Calculated properties

crystal, space group, method, remark, high-frequency dielectric constant, n, birefringence magnitude, below-gap reflectance, α_e [Å³ per formula unit], highest polar LO phonon frequency [cm^-1]
monoclinic I3 Nb1, C2/c, r2SCAN+rVV10 and HSE06, has imaginary modes, 6.29, 2.51, 0.752, 0.185, 22.1, 212